First-principles data

phosphorus-doped oxide (PSG) with 1 P per 8 Si (Si32P4O74 cell), reaction Si-O + H2S → Si-SH + H-O of one molecule with one Si-O bond, lowest value found among bonds of this type
functional: PBE0-D3(BJ) on r2SCAN+rVV10 geometries
remark: the same calculation in r2SCAN+rVV10 missed its lab check on reaction energies; the glass is a bond-switching model
reaction energy relative to the gas-phase molecule and the pristine glass (negative = exothermic): 0.02 eV

a-In–Ga–Zn–O with cation ratio In:Ga:Zn = 1:2:1, O atom (neighbours Ga at 1.80 Å (which has 4 O), Ga at 1.89 Å (5 O), Ga at 1.97 Å (5 O)), melt-quench model no. 8, without defects, 1 eV smearing, energy calibration from the experimental ZnO peak position
functional: r2SCAN with a full core hole
remark: such values missed their lab check; a learned potential made the glass
leading-edge position of the O K-edge XAS at σ_abs = 0.25 Mb: 532.62 eV
O K-edge XAS centroid (528–548 eV): 539.14 eV
position of the 1st of 3 absorption peaks at the O K edge: 534.9 eV
photon energy of O K-edge absorption peak 2 of 3: 541.1 eV
position of the 3rd of 3 oxygen K-edge X-ray absorption peaks: 544.3 eV

hydrogen-terminated silicon (100)-(2×1) with one hydrogen atom at each end of every dimer, band of the bend of CH bonded to two C and Ru (mixed with the C-C stretch of CH bonded to two C and Ru; the 3rd highest in wavenumber of 5 such; 3 modes per cell) at the reacting site after the step Si-H* + Ru(EtCp)(dmpd) → Si-Ru(EtCp)* + Hdmpd (dmpd = 2,4-dimethylpentadienyl), simulation cell of 1.2 nm²
functional: PBEsol
remark: not checked against measurements; the product may have lower forms
IR intensity per cell from the dynamic dipole normal to the surface: 17 km/mol

the aqueous cleavage of the Si-H bond of Si(OSiH3)3-H (a cluster model of silicon's native oxide) by water (helped by ethylenediamine), 3 further explicit waters, etchant at 1 mol/L, associative path
functional: ωB97M-V/C-PCM//B3LYP-D4
remark: this method missed its lab check; the change with temperature is unreliable
common logarithm of the transition-state theory (TST) rate per bond per second in 1 molar etchant at 80 °C: 2.4

HfSiO4 (hafnium silicate) (I4_1/amd), complex formed by antisite silicon on the hafnium sublattice and titanium substituting for hafnium, charge -1, spin 1/2, about Cs symmetry, nucleus: Ti with 7 O at 1.97 to 2.21 Å, part of the defect and with the most spin
functional: DD-PBE0 on HSE06 geometries
remark: transition-metal guests' couplings missed their lab check; much of the isotropic part may be the PAW potential's error; the orbital term is left out, and may be large
isotropic hyperfine parameter a for ⁴⁷Ti: 44.9 MHz

F-transfer step from adsorbed BF3 to the Pt(111) surface, BF3* → BF2* + F*
functional: harmonic transition-state theory on RPBE//rev-vdW-DF2
remark: the reactant is unbound in this method, so this means little
base-10 logarithm of the forward reaction rate constant in s⁻¹ at 200 °C: -6.0
base-10 logarithm of the forward reaction rate constant in s⁻¹ at 300 °C: -3.0
base-10 logarithm of the forward reaction rate constant in s⁻¹ at 400 °C: -0.8

corundum (alumina), complex formed by germanium substituting for aluminum and nitrogen substituting for oxygen, charge -1, spin 1/2, about C1 symmetry, nucleus: Al with 6 O at 1.84 to 2.00 Å, 3.42 Å from the atom with the most spin
functional: r2SCAN on HSE06 geometries
remark: this charge is never the stable one
quadrupole coupling constant C_Q(²⁷Al): -4.22 MHz
Voronoi spin population of the atom: 0.004 electrons

C2H2 adsorbed on Al-terminated D023-ZrAl3(110)
functional: RPBE//rev-vdW-DF2
remark: the same calculation in rev-vdW-DF2 missed its lab check on binding energies
G_ads (harmonic), 10 Pa, 200 °C: -0.59 eV
G_ads (harmonic), 10 Pa, 300 °C: -0.33 eV
G_ads (harmonic), 10 Pa, 400 °C: -0.07 eV

gas-phase reaction HfCp2Cl2 + Si(NH2)4 → Hf(NH2)Cp2Cl + SiCl(NH2)3, second reactant: a molecular model of an amino group; surface modeled: silicon nitride
functional: transition-state theory with Eckart tunneling on ωB97M-V//ωB97X-D3(BJ)
remark: not checked against measurements; part of the path wasn't followed, so the barrier may be higher
log10 of the high-pressure-limit rate constant (cm³ molecule⁻¹ s⁻¹) at 100 °C: -27.1
log10 of the high-pressure-limit rate constant (cm³ molecule⁻¹ s⁻¹) at 200 °C: -24.7
log10 of the high-pressure-limit rate constant (cm³ molecule⁻¹ s⁻¹) at 300 °C: -23.0
log10 of the high-pressure-limit rate constant (cm³ molecule⁻¹ s⁻¹) at 400 °C: -21.9

Si2H6* dissociation to 2 SiH3* on Mo3Si(110) (Si-terminated) with a preadsorbed N(CH3)2 coverage of 3.7 nm⁻², A = 1.35 nm²
functional: optB88-vdW//rev-vdW-DF2
remark: the same calculation in rev-vdW-DF2 missed its lab check on clean surfaces' barriers; the layer rearranges into a higher form than its reference, and a lower one may exist; the search may have missed a lower arrangement of the layer
reverse barrier height, E_b,rev, from products at infinite separation on the surface: 0.05 eV
saddle-point energy with respect to the gaseous reactant: -1.17 eV

restructured form of amorphous SiO2 with F, one impact of a neutral 25 eV Kr atom, θ = 0° from the surface normal, impact parameter b = 0.56 Å (F, depth 1.4 Å) and 0.92 Å (Si, depth 2.3 Å), T_slab = 0 K, depth = 0 at the topmost host atom, negative above
functional: r2SCAN molecular dynamics
remark: the total energy wasn't well conserved; one trajectory, not a mean; a learned potential made the glass
lattice kinetic energy of the slab at time 1.3 fs: 0.00 eV
lattice kinetic energy of the slab at time 9.8 fs: 0.00 eV
lattice kinetic energy of the slab at time 18.5 fs: 0.11 eV
lattice kinetic energy of the slab at time 28 fs: 3.78 eV
lattice kinetic energy of the slab at time 41.2 fs: 10.73 eV
lattice kinetic energy of the slab at time 57.6 fs: 10.77 eV

zinc-blende CdTe (F-43m), Ag on Cd's site next to In on Cd's site, charge 0, atom: Te with 1 In at 2.80 Å, 1 Ag at 2.82 Å and 2 Cd at 2.85 to 2.86 Å, 2.8 Å from the defect
functional: r2SCAN ΔSCF
remark: such values missed their lab check, which had only other elements
Te 3d XPS chemical shift relative to the defect-free host: 0.12 eV
initial-state component of the tellurium 3d XPS chemical shift, referenced to the defect-free host: 0.16 eV
final-state relaxation contribution to the Te 3d BE shift from the perfect-lattice value: -0.04 eV

amorphous gallium-zinc oxide (2:1 Ga:Zn), O atom (bonded to 2 Ga and 1 Zn; 3.88 Å from the defect) at interstitial H (charge -1; as a hydroxyl; nearest metals Zn at 2.3 Å, Ga at 2.4 Å, Ga at 2.5 Å, Zn at 2.6 Å and Ga at 3.3 Å)
functional: r²SCAN
remark: not checked against measurements; a learned potential made the glass; it may ionize in a larger cell; metals trap two of the electrons; without the cell's charged background, about 0.2 eV higher per unit of positive charge; with the core hole its sign may differ
initial-state O 1s core-level binding energy shift relative to the O average in the defect-free film: -0.40 eV
defect-induced initial-state shift in the O 1s binding energy of the same atom: -0.42 eV

amorphous gallium-zinc oxide (1:2 Ga:Zn), O atom (bonded to 1 Ga and 2 Zn at 1.84 to 1.89 Å), quenched structure 7, no defects
functional: r2SCAN with semicore states
remark: such values missed their lab check; a learned potential made the glass
C_Q (e²qQ/h) of ¹⁷O: 4.57 MHz

Ru(acac)3* → Ru(acac)2* + acac* on Al-precovered Ru(0001) (13.2 Al/nm²), 1.59 nm² cell, acac: acetylacetonate
functional: RPBE//rev-vdW-DF2
remark: the surface itself rearranges; the search may have missed a lower arrangement of the layer; DFT didn't follow the whole path; the reactant is unbound in this method, so this means little
forward activation barrier from the adsorbed reactant: 0.24 eV

Ge–O bond cleavage in Ge(OH)3-OSiH3, a cluster model of oxidized SiGe, via acidic hydrolysis with H3O⁺ in aqueous solution, no further explicit solvent waters, etchant at 1 M, associative pathway
functional: PBE0-D3(BJ)/SMD//B3LYP-D4
remark: this method missed its lab check; the change with temperature is unreliable; with so few waters the barrier may be far off
common logarithm of the transition-state theory (TST) rate per bond per second in 1 molar etchant at 80 °C: 3.5
common logarithm of the transition-state theory (TST) rate per bond per second in 1 molar etchant at 160 °C: 4.2

GaN (gallium nitride), complex formed by silicon substituting for gallium and a native nitrogen interstitial, charge +1, Cs symmetry, local vibrational mode: the highest of 11, mainly a stretch of N-N
functional: r²SCAN
harmonic frequency ω: 1279 cm^-1
harmonic frequency ω with nitrogen-15 substituted for the defect's nitrogen-14 atom: 1255 cm^-1
harmonic wavenumber ν̃ with one nitrogen-14 atom 1.35 Å from the defect's nitrogen replaced by nitrogen-15: 1261 cm^-1

ZnSe (zinc selenide), silicon substituting for zinc, q = +2, no scattering by free electrons or holes
functional: r2SCAN + T-matrix and Boltzmann transport
remark: this method missed its lab check on dopants that give free carriers; the defect's scattering is probably a little low
concentration of defects at which the phonon thermal conductivity at 300 K falls by 10%: 2.7e+19 cm⁻³
concentration of defects at which the phonon thermal conductivity at 300 K falls by 50%: 5e+20 cm⁻³

F⁻-induced Al–N bond scission in the AlN model cluster Al(OH)F(H2O)-NHAl(OH)2(H2O) in water, 3 additional explicit water molecules, 1 M etchant, pathway in which the metal first binds the incoming group
functional: r2SCAN-D4/SMD//B3LYP-D4
remark: this method missed its lab check; the metal has fewer neighbors than in many solids, so may react far more easily than its film; the metal may hold too few waters; ωB97M-V's barriers on metals are below measured ones; forms with a further bridge, which can be much lower, were left out
activation free energy at 25 °C (largest rise from the reactants or any earlier minimum): 44.0 kJ/mol
common logarithm of the transition-state theory (TST) rate per bond per second in 1 molar etchant at 25 °C: 5.1

Ir(111), with a quarter layer of O in fcc hollows (2×2), W atom (bonded to O and 4 Cl, and to O of the surface) of intact adsorbed WOCl4, coverage 0.98 per nm²
functional: r2SCAN ΔSCF on r2SCAN+rVV10 geometries
remark: its lab check passed, but had no case like this; partly dissociated, with a bond stretched by over 18%; its calibration, in a metal, may not carry over; at best metastable, as a reacted form is lower; a bond of the surface opens; less sure for a transition metal in a compound
W 4f7/2 core-level binding energy (CLBE, Fermi-level reference, aligned to one measured peak): 33.57 eV

zinc-blende aluminum phosphide (F-43m), niobium substituting for aluminum, growth conditions chosen to minimise the dopant's formation energy, chemical potentials of -1.02 eV (Nb) and -0.3 eV (Al) referenced to the elements
functional: r2SCAN with HSE06 band edges
remark: not checked against measurements
ΔE_f(q = +2) with the Fermi energy at the VBM: 1.15 eV
ΔE_f(q = +1) with the Fermi energy at the VBM: 1.66 eV
ΔE_f(q = 0) with the Fermi energy at the VBM: 2.76 eV
ΔE_f(q = -1) with the Fermi energy at the VBM: 5.29 eV
defect formation enthalpy with the Fermi energy at midgap: 2.76 eV

adsorbate-free Cu(111), band of the C-O stretch of CO bonded to three Cu (one mode per cell) at the reacting site after the step Mo(CO)6 → Mo(CO)5* + CO*, simulation cell of 0.9 nm²
functional: PBEsol
remark: not checked against measurements; the product may have lower forms
IR intensity per cell from the dynamic dipole normal to the surface: 25 km/mol

the gas-phase protolysis SiH3OCH3 + H2 → SiH4 + CH3OH
functional: PBE0-D3(BJ)//ωB97X-D3(BJ)
heat of reaction ΔH at 298 K: 68.3 kJ/mol

Zr substituting for Ni at the Σ5 (310)[001] symmetric tilt grain boundary in CsCl-type NiAl, one Zr atom per 0.52 nm² of boundary, pulled along its normal at 0 K with the lateral lattice held, 112-site bicrystal 5.7 Å across at its narrowest with boundaries 13 Å apart, strain counted from the clean bicrystal's length
functional: r²SCAN
remark: not fully relaxed
max. cavity radius r_max (to nearest nucleus, ε = 27%): 3.6 Å
max. lateral slip, neighbouring atoms, 27% strain: 3.2 Å

free-standing (001) slab of polar orthorhombic (Pca21) ZrO2 with 6 cation layers, polar axis [001], (1×2) surface cell of 53 Å² with 2 × (OH⁻ adsorbed on the P+ surface, H⁺ on the P− surface) and 2 Sc_Zr + 1 V_O, dopants at the slab center
functional: one-shot HSE06 on r2SCAN+rVV10 orbitals and geometries
remark: not checked against measurements; the doped film is only metastable; includes a lasting rearrangement of the host; includes a rearrangement of a face
ΔE_sol for host + bixbyite Sc2O3 → Sc-doped host + monoclinic ZrO2: 0.116 eV per Sc

hydrogenated amorphous silicon carbide (SiC:H) with 42% H (modelled as Si40C44H60), reaction Si-H + H2S → Si-SH + H2 of one molecule with one Si-H bond, at the bond with the lowest transition state found
functional: r2SCAN+rVV10
remark: barely checked against measurements; the glass is a bond-switching model; probably about 0.2 eV too low, to judge by coupled cluster on molecules
activation energy relative to the molecule's lowest-energy state next to the bond: 1.48 eV

alpha-quartz GeO2 (P3121), vacancy of O, net spin 0 μB at charge +2 and 1 μB at charge +1
functional: HSE06
remark: one charge is never the lowest (negative U); one vibration describes it poorly; such values missed their lab check
HR factor, q = +2, starting at the q = +1 geometry: 87
effective phonon energy at charge +2, +2/+1 configuration coordinate: 23 meV
effective phonon energy at charge +1, +2/+1 configuration coordinate: 24 meV
emission FWHM at 0 K for hole capture in charge state +1: 0.49 eV

V_N–H pair near the SiO2/GaN heterointerface on the polar faces, in the GaN, 5.9 Å away from interface 2 with SiO2, nitrogen face (000-1)
functional: HSE06
remark: one site in one model
net magnetic moment (spin only) in charge state 0: 0.00 μ_B
nearest-neighbour distance of the H atom (H–Ga), q = 0: 1.665 Å
intrinsic atomic orbital (IAO) partial charge of H in charge state 0: -0.18 e

CH3CH2I* dissociation into CH2CH2I* + H* on the Rh(111) surface at an acac coverage of 1.9 nm⁻², 1.57 nm² cell, acac: acetylacetonate
functional: rev-vdW-DF2
transition-state C–H bond length for the bond being broken: 1.54 Å
abs(ν_imag) at the TS, rigid slab: 889 cm^-1
net Bader charge of the adsorbate at the transition state: 0.19 e
ΔZPE‡ (forward): -0.15 eV

defective α-AlF3(01-12) surface with one AlF3 added as an ad-unit, reaction Al(dmae)* + 2 F* → AlF2(dmae)(g) (dmae = 2-dimethylaminoethoxide) at the added Al atom (originally bonded to 5 F), cell area 1.92 nm²
functional: HSE06-D3(BJ)//r2SCAN+rVV10
remark: not checked against measurements
etch product desorption energy: 3.26 eV

CoSi2 (cobalt disilicide) (Fm-3m), dissolved Nb, Δμ_i ≤ 0 and vacancy E_f ≥ 0 as the only bounds on the rich limits, no limits from other compounds
functional: PBEsol on r2SCAN geometries
remark: not checked against measurements
equilibrium E_a for interstitial diffusion from the ground-state site, Co-rich: 2.87 eV
equilibrium E_a for interstitial diffusion from the ground-state site, Si-rich: 2.59 eV

Ca+Sn co-substituted rocksalt GaN (cation-site fractions: 8.33% Ca, 8.33% Sn), fully relaxed, single Ga40Ca4Sn4N48 SQS
functional: r2SCAN+rVV10
effective coordination number of nitrogen: 5.5
mean bond distance of N to its bonded neighbours: 2.127 Å